α-quartz SiO$_2$ (P3$_2$21, #154), boron-germanium pair (BSi–GeSi), total magnetization (μB): 1 for q = -2, 0 for q = -3, metastable minimum for q = -2 | HSE06 hybrid DFT (remark: it has rearranged away from the named sites; one charge is never the lowest (negative U); the pair isn't bound at some charges; an unsure charge correction; such values missed their lab check) | reorganization energy in charge state -2, from the optimized geometry of charge state -3: 1.35 eV | mean number of phonons emitted (Huang–Rhys factor) on relaxing in charge state -2 from the charge -3 geometry: 33 | effective phonon energy at charge -2, -2/-3 configuration coordinate: 34 meV | reorganization energy in charge state -3, from the optimized geometry of charge state -2: 1.49 eV | mean number of phonons emitted (Huang–Rhys factor) on relaxing in charge state -3 from the charge -2 geometry: 35 | effective phonon energy at charge -3, -2/-3 configuration coordinate: 36 meV
aqueous-phase reaction of H2O with Si(OH)$_3$-SiH$_2$SiH$_3$ (Si cluster model) that breaks the Si-Si bond, 3 additional explicit water molecules, pure water, associative mechanism | PBE0-D3(BJ)/SMD//B3LYP-D4 (remark: this method missed its lab check) | effective activation Gibbs energy at 25 °C (maximum rise above the lowest preceding minimum, reactants included): 85.3 kJ/mol | per-bond log10 TST rate (rate in s⁻¹) in water alone at T = 25 °C: -2.2
S at the Σ5 (210)/[001] symmetric tilt GB in body-centred cubic W, 1 solute atom per 0.90 nm² | r2SCAN meta-GGA (remark: this method missed its lab check) | segregation energy at the preferred site with respect to the substitutional position in bulk W (negative = exothermic): -3.61 eV
zinc at the Σ19 (331)[1$\bar{1}$0] symmetric tilt grain boundary in face-centered cubic copper, 1 solute atom per 1.11 nm² | DFT (PBEsol) (remark: only its sign in r2SCAN was checked against measurements) | Rice-Wang embrittlement energy per solute atom, signed negative for embrittlers and positive for cohesion enhancers, solute at its lowest-energy site on either fracture surface: -0.24 eV
bare ruthenium (0001) substrate, band of the C-H stretch of CH3 bonded to N (the highest in wavenumber of 3 such; 2 modes per cell) at the reacting site after the step SiMe3* → SiMe2* + Me* (earlier: SiMe3(NMe2) dissociates at its bond to NMe2), slab model with a cell area of 1.0 nm² | DFT (PBEsol) (remark: the product may have lower forms) | mean bond length ⟨r⟩ of the stretching bonds: 1.110 Å
fluorinated anatase TiO$_2$(101), with 5.2 terminal F and 5.2 bridging F per nm², intact adsorbed acetic acid, surface coverage 0.86 nm⁻² | r2SCAN on r2SCAN+rVV10 geometries | change in vacuum level on adsorption (after minus before): -0.98 eV
the reaction AlCpCl* → AlCl* + (Cp)* on Al-terminated Ni2Al3(10-11) | r2SCAN+rVV10//rev-vdW-DF2 (remark: this method puts whole depositions too far uphill) | surface reaction energy ΔE, each adsorbate in its own cell: -0.62 eV
TaSi$_2$ (P6$_2$22, #180), iridium diffusion via vacancies, Si sublattice, paired with V_Si, rich limits at the elemental references or the onset of spontaneous vacancy formation, other compounds not considered | RPBE on r2SCAN geometries (remark: the same calculation in r2SCAN missed its lab check; diffusion in real samples may be far faster) | Ta-rich activation energy for diffusion via equilibrium vacancies: 1.79 eV | Si-rich activation energy for diffusion via equilibrium vacancies: 2.46 eV
m-HfO$_2$, scandium-tungsten pair (ScHf–WHf), charge -1, spin 1, about C1 symmetry, nucleus: Hf with 7 O at 2.04 to 2.24 Å, 3.41 Å from the atom with the most spin | PBEsol on HSE06 geometries | net unpaired spin inside the atomic Voronoi polyhedron: 0.008 electrons
beta-Si$_3$N$_4$, magnesium-silicon pair (MgSi–SiN), charge 0, spin 1/2, on the N site with 3 Si at a mean 1.73 Å, about Cs symmetry, nucleus: N with 3 Si at 1.75 to 1.87 Å and 1 Mg at 2.18 Å, 3.17 Å from the atom with the most spin | r2SCAN on HSE06 geometries | C$_Q$(¹⁴N): -1.35 MHz | net unpaired spin inside the atomic Voronoi polyhedron: 0.015 electrons
gas-phase dissociation CrCp(CO)2(NO) → CrCp(CO)(NO) + CO | B2GP-PLYP-D3(BJ)//ωB97X-D3(BJ) (remark: not checked against measurements; the double hybrid and the other functionals disagree) | bond dissociation energy D_0: 3.83 eV
a 6-layer stack of BN in Ab Ca Bc Ca Ab Bc stacking, sites lettered from the bottom, anions in capitals | r2SCAN+rVV10 | fixed lattice constant (a = a$_{monolayer}$): 2.498 Å | electrostatic potential offset between vacuum plateaus (top minus bottom): 125.2 mV | OOP 2D polarization (positive when pointing up): 1.109 pC/m